Computed values

Crystal & Case & Functional & Si–O(leaving group) Wiberg bond index & IAO atomic charge at the Si centre [e] & IAO partial charge of the leaving oxygen atom [e] & Wiberg index of the developing Si···F bond \\
\hline
first transition state for Si–O bond cleavage in SiF$_{3}$-OSi(OH)$_{3}$ (SiO$_{2}$ cluster model) by HF in water & 1 further explicit water, etchant at 1 mol/L, associative path; at this point: Si-F forms and H transfer & ωB97M-V/SMD//B3LYP-D4 & 0.74 & 2.10 & -1.02 & 0.21 \\